RhAl (CsCl prototype), Σ3 (112)[1$\bar{1}$0] symmetric tilt grain boundary, Ru on Rh site, 1 solute atom per 0.87 nm²
functional: GGA-PBEsol
remark: not checked against measurements
segregation energy from a substitutional site in bulk RhAl (negative if bound) (most stable site): 0.16 eV

amorphous InGaZnO4 of low density (5.53 g/cm³), Ga atom (bonded to 5 O; 2.69 Å from the defect) at interstitial H (charge +1; as a hydroxyl; nearest metals Zn at 2.5 Å, In at 2.6 Å, Zn at 2.6 Å, Ga at 2.7 Å and Zn at 2.9 Å)
functional: r²SCAN
remark: not checked against measurements; a learned potential made the glass; the structure isn't a minimum in HSE06; includes a lasting rearrangement of the glass; without the cell's charged background, about 0.2 eV higher per unit of positive charge; with the core hole its sign may differ
initial-state Ga 1s binding-energy shift (relative to its element's mean in the defect-free film): 0.06 eV
initial-state Ga 1s binding-energy shift (relative to the same atom without the defect): 0.13 eV

4H-SiC(0001) with each outermost Si capped by one OH, surface O atom (bonded to H and Si, and to Hf of the adsorbate; donating an H bond to O; level with the adsorbate-free surface's top heavy atom; one of 3 alike) beside intact adsorbed HfBr4, surface coverage 1.02 nm⁻²
functional: HSE06 ΔSCF on r²SCAN+rVV10 geometries
remark: its lab check passed, but had no case like this; an idealized termination
core-level O 1s binding energy (from the vacuum level of the adsorbate-free surface, calibrated to one measured line): 537.29 eV

Ru at the Cu/SiO$_2$ coincidence phase boundary, (111) plane of Cu against the O-terminated (0001) plane of α-quartz SiO$_2$, lowest-energy site, one solute atom per 0.66 nm², 4:1 surface unit cell match, twist angle 0°, SiO$_2$ strain 2.8% and 2.8%
functional: r²SCAN
remark: an idealized interface, with no sites tried inside the SiO2
shortest Ru-Cu distance from the solute: 2.47 Å
Bader charge of the Ru solute: -0.22 e
Hirshfeld magnetic moment of the Ru solute: 0.00 μB
Voronoi volume of the Ru solute: 11.6 Å³

HCOO on F-precovered Mo(110) (7.1 F/nm²), 1.12 nm² surface supercell
functional: r²SCAN+rVV10//rev-vdW-DF2
remark: the same calculation in rev-vdW-DF2 missed its lab check on clean surfaces; the layer rearranges into a higher form than its reference, and a lower one may exist
formation energy (against H2O(g), CH4(g) and H2(g)): 0.02 eV
change in adsorption energy from the clean surface (positive if weaker): 0.13 eV

gaseous GaCl2(NC4H8), name: dichloro(pyrrolidino)gallium
functional: binary-encounter-Bethe (BEB) theory on Hartree-Fock orbitals with an ωB97M-V threshold
remark: not checked against measurements
peak total electron-impact ionization cross section: 20.1 Å²
electron energy at the peak of the ionization cross section: 76 eV

W/a-HfO$_2$/W junction with (110)-oriented electrodes, W atom (bonded to 14 W at 2.71 to 3.20 Å; 4.4 Å into the electrode from the electrode's outer plane) in a stack
functional: PBEsol ΔSCF on r²SCAN geometries
remark: atoms' shifts narrowly missed their lab check; one small model of the interface; the stack has a lower, rebuilt form
core-level W 4f7/2 binding energy (from the Fermi level, calibrated to one measured line): 31.12 eV
core-level W 4f binding-energy shift (relative to the mean line inside the electrode): -0.01 eV
initial-state part of the W 4f shift (relative to the mean line inside the electrode): -0.01 eV
final-state (screening) part of the W 4f shift (relative to the mean line inside the electrode): 0.00 eV

bare W(110) slab, F atom (bonded to 2 W of the surface) of reacted SF6 (split into FS (on W) and 5 × F (on W)), surface coverage 0.88 nm⁻²
functional: r²SCAN on r²SCAN+rVV10 geometries
remark: other products may be lower
Bader charge of F (ground state): -0.71 e
Bader charge of F (with the core hole, counting its charge): -0.06 e
adsorbate's gain of Bader electrons with the core hole (which overstates the charge transfer): 0.43

pristine RuAl(110), surface Ru atom (bonded to H, 6 Al and 4 Ru, and to Si of the adsorbate; 0.1 Å above the adsorbate-free surface's top heavy atom) beside reacted SiH2I2 (split into SiH (on Ru), H (on Ru), I (on Ru) and I (on Al and Ru)), surface coverage 1.00 nm⁻²
functional: r²SCAN ΔSCF on r²SCAN+rVV10 geometries
remark: its lab check passed, but had no case like this; other products may be lower
core-level Ru 3d5/2 binding-energy shift (relative to the substrate's own line): 0.39 eV
initial-state part of the Ru 3d5/2 shift (relative to the substrate's own line): 0.28 eV
final-state (screening) part of the Ru 3d5/2 shift (relative to the substrate's own line): 0.11 eV

Cu at the Ir/SiO$_2$ coincidence phase boundary, (111) plane of Ir against the O-terminated (0001) plane of α-quartz SiO$_2$, 1 solute per 0.83 nm², 13:4 surface unit cell match, twist angle 13.9°, SiO$_2$ strain -0.4% and -0.4%
functional: r²SCAN
remark: this method missed its lab check; an idealized interface, with no sites tried inside the SiO2; the partner has distorted; the fracture surfaces are metastable; the bare oxygen-rich face may have a lower form
Rice-Wang change in the work of separation per solute atom (negative if embrittling) (solute on the Ir fracture surface): 0.54 eV
change in the work of separation per area (solute on the Ir fracture surface): 0.10 J/m²

gas-phase reaction Rh(C5Me5)(chd) + NH3 → Rh(NH2)(chd) + C5Me5H, chd: 1,3-cyclohexadiene
functional: ωB97M(2)//PBE0-D3(BJ)
remark: not checked against measurements; the saddle lies below the separated products; the barrier from the reactants' complex may be much higher
activation enthalpy at 298 K (one step, from separated reactants): 196.8 kJ/mol

fragmentation of surface-bound MoO(OH)Br$_2$ into surface-bound MoOBr$_2$ and OH on the silicon-terminated (10$\bar{1}$1) face of MoSi$_2$ in its hexagonal form
functional: RPBE//rev-vdW-DF2
remark: this method puts whole depositions too far uphill
reaction energy (each species adsorbed separately): -0.83 eV

gas-phase dissociation SnMe3(O2CH)⁻ (rearranged) → SnMe3 + O2CH⁻
functional: ωB97M-V//ωB97X-D3(BJ)
remark: not checked against measurements
dissociation energy at 0 K: 0.88 eV

substrate-free HfO$_2$ film 4 cation layers thick, cut parallel to the (001) plane of the monoclinic P21/c crystal, H$_2$O uptake: 2 per 26 Å² per face
functional: one-shot HSE06 on r²SCAN+rVV10 orbitals and geometries
remark: not checked against measurements; sensitive to the arrangement of H
change in ionisation energy from the bare film (from the bulk band edge, mean of both faces): -1.52 eV

amorphous HfO$_2$ on single-layer MoS$_2$, Hf atom (bonded to 7 O at 2.03 to 2.30 Å; 2.3 Å into the amorphous HfO2 from the interface) in a stack
functional: HSE06 ΔSCF on HSE06+D3(BJ) geometries
remark: atoms' shifts narrowly missed their lab check; one small model of the interface; the frozen core made Hf's shifts 21% too large in test molecules
core-level Hf 4f binding-energy shift (relative to the mean line inside the amorphous HfO2): 0.08 eV

AlH$_3$F + TiF$_3$ → TiHF$_3$ + AlH$_2$F reaction with all species adsorbed on Al-terminated Al$_3$Ti(110)
functional: RPBE//rev-vdW-DF2
activation barrier from the separately adsorbed reactants: 0.26 eV

the gas-phase reaction MoCp2H2 + NH3 → MoCp2H(NH2) + H2
functional: CCSD(T)//PBE0-D3(BJ)
remark: not checked against measurements; the barrier from the reactants' complex may be much higher
activation enthalpy at 298 K (one step, from separated reactants): 270.5 kJ/mol

an O vacancy in amorphous Ga2O3, 180-atom sample no. 5
functional: HSE06 + transition-state theory with r²SCAN prefactors
remark: a learned potential made the glass; not checked against measurements
log10 of the defect's diffusivity in cm²/s (at 100 °C, Fermi level at the conduction band minimum, with trapping at charge 0): -33.5
log10 of the defect's diffusivity in cm²/s (at 200 °C, Fermi level at the conduction band minimum, with trapping at charge 0): -26.5
log10 of the defect's diffusivity in cm²/s (at 300 °C, Fermi level at the conduction band minimum, with trapping at charge 0): -21.9
log10 of the defect's diffusivity in cm²/s (at 400 °C, Fermi level at the conduction band minimum, with trapping at charge 0): -18.7

amorphous SiO2 with 4.1 OH per nm², reaction [C4H10O3P]* + Ru(chd)(CO)3 → [C4H10O3P]Ru(chd)(CO)2* + CO (Ru(chd)(CO)3 = tricarbonyl(1,3-cyclohexadiene)ruthenium) at a full inhibitor layer of butylphosphonic acid (bound by BuPO3H2 + OH* → PC4H10O3* + H2O; 3.4 per nm²), less one molecule per cell,, 1.45 nm² cell, gas at 10 Pa
functional: transition-state theory on ωB97M-V//r²SCAN+rVV10
remark: not checked against measurements; no saddle was found; one patch of a glass that a learned potential made; the products lie above the transition state; the slab has a lower form; with estimated vibrations
log10 of the reaction probability per collision (250 °C): -8.6

Al-Hf compound Al$_3$Hf (space group I4/mmm, No. 139), Hf–vacancy pair on the Al sublattice, D0_22 structure
functional: PBEsol + transition-state theory with r²SCAN vibrations
remark: the same calculation in r2SCAN missed its lab check on diffusion in compounds; its lowest form is Hf vacancy plus 2 × Hf on Al's site
log10 of the defect's own diffusion coefficient in cm²/s at 300 °C (along c): -18.9

amorphous InGaZnO_x (In/Ga/Zn molar ratio 1/1/2), Zn atom (bonded to 4 O at 1.91 to 2.12 Å), defect-free quenched configuration #3
functional: r²SCAN
remark: such values missed their lab check; a learned potential made the glass; the sign means little, as η is near 1
quadrupole coupling C_Q of ⁶⁷Zn: -16.8 MHz
field-gradient asymmetry η: 0.99

In-Zn-O in the amorphous phase (In:Zn at. ratio 1:2), In atom (bonded to 6 O at 2.11 to 2.19 Å), defect-free quenched configuration #1
functional: HSE06 on r²SCAN geometries
remark: such values missed their lab check, which had only other elements; a learned potential made the glass; the sign means little, as η is near 1
quadrupole coupling C_Q of ¹¹⁵In: 50 MHz

gas-phase reaction Te(iPr)2 → Te(iPr) + iPr
functional: ωB97M(2)//PBE0-D3(BJ)
bond dissociation enthalpy at 298 K: 216.0 kJ/mol

Si vacancy with added 3 H near the interface of HfO2/SiO2 on Si0.75Ge0.25(001) strained to Si, 3.1 Å below interface 1 on the Si$_{0.75}$Ge$_{0.25}$ side, top SiO$_2$/Si$_{0.75}$Ge$_{0.25}$(001) interface
functional: r²SCAN
remark: one site in one model; one charge is only metastable; the same calculation in HSE06 missed its lab check
transition level above valence band of Si0.75Ge0.25 (+1/0): -0.02 eV

gaseous GeH2Br⁻, singlet, anion of: bromogermyl radical
functional: ωB97X-D3(BJ)
zero-point energy: 0.376 eV

wurtzite ZnO with Li on 25% of the cation sites and Sc on 25% of the cation sites, stress-free, one quasi-random Zn24Li12Sc12O48 cell, single domain
functional: r²SCAN
remark: not checked against measurements
piezoelectric constant e33: 2.75 C/m²
piezoelectric constant e31: -0.53 C/m²
piezoelectric constant e15: -0.26 C/m²
piezoelectric constant e31,f of a clamped film: -3.11 C/m²

a-Si$_3$N$_4$ slab terminated by NH$_2$ (4.3 nm⁻²) and NH (4.3 nm⁻²), reaction Ru(tmm)(CO)3 → Ru(tmm)(CO)2* + CO (Ru(tmm)(CO)3 = tricarbonyl(trimethylenemethane)ruthenium) at a full inhibitor layer of trichloro(propyl)silane (bound by Si(nPr)Cl3 + H* → SiC3H7Cl2* + HCl; 2.6 per nm²), less one molecule per cell,, 1.16 nm² surface unit cell
functional: rev-vdW-DF2//r²SCAN+rVV10
remark: not checked against measurements; its edge-sharing tetrahedra may be unusually reactive; one patch of a glass that a learned potential made; the slab has a lower form
reaction energy (from the separated reactants to the adsorbed products): 1.46 eV
reaction energy (from the separated reactants to the separated products): 1.58 eV

second transition state in the aqueous cleavage of the Ge-N bond of Ge(OH)3-NHGe(OH)3 (a cluster model of the oxidised surface of a nitride of Ge) by HF2⁻, 3 further explicit waters, etchant at 1 mol/L, associative path; at this point: H transfer
functional: B3LYP-D4/C-PCM
Ge-N distance (bond to the leaving group): 1.905 Å
magnitude of the imaginary frequency: 814 cm-1

product complex of the gas-phase ligand exchange Nb((CH3)3CN)(N(CH3)2)3 + Al(CH3)3 → Nb((CH3)3CN)(N(CH3)2)2(CH3) + Al(N(CH3)2)(CH3)2, calculated as a singlet
functional: r²SCAN-D4//ωB97X-D3(BJ)
remark: not checked against measurements
enthalpy at 298 K relative to the separated reactants: -148.0 kJ/mol

amorphous InGaZnO_x (In/Ga/Zn molar ratio 4/1/1), In atom (neighbours O at 2.06, 2.10, 2.10, 2.11 and 2.45 Å; nearest metal Ga at 3.01 Å; 2.39 Å from the defect) at an O vacancy (charge +2; the missing O was bonded to 3 In and 1 Ga; nearest metals In at 2.2 Å, In at 2.3 Å, In at 2.4 Å, Ga at 2.4 Å and In at 3.1 Å)
functional: LAK ΔSCF on r²SCAN geometries
remark: not checked against measurements; a learned potential made the glass; without the cell's charged background, about 0.2 eV higher per unit of positive charge
core-level In 3d binding-energy shift (relative to its element's mean in the defect-free film): 0.65 eV

interstitial hydrogen in amorphous gallium zinc oxide (Ga:Zn = 1:5), mean of the samples
functional: r²SCAN
remark: a learned potential made the glass; the activation energy is too high, to judge by measurements
long-range migration barrier from the deepest site (charge +1): 1.22 eV

gas-phase reaction Hf(N(CH3)2)3Cp + HOSiH2OSiH2OH → Hf(OSiH2OSiH2OH)(N(CH3)2)2Cp + HN(CH3)2, second reactant: a molecular model of a pair of neighbouring silanols; surface modeled: silica
functional: transition-state theory with Eckart tunneling on PW6B95-D3(BJ)//ωB97X-D3(BJ)
remark: not checked against measurements; a proton relay through the neighboring OH wasn't searched, and can be far lower; overstated, as the saddle lies below the reactants
log10 of the rate constant in cm³ molecule⁻¹ s⁻¹ (100 °C, high-pressure limit): -12.1
log10 of the rate constant in cm³ molecule⁻¹ s⁻¹ (200 °C, high-pressure limit): -13.5
log10 of the rate constant in cm³ molecule⁻¹ s⁻¹ (300 °C, high-pressure limit): -14.3
log10 of the rate constant in cm³ molecule⁻¹ s⁻¹ (400 °C, high-pressure limit): -14.9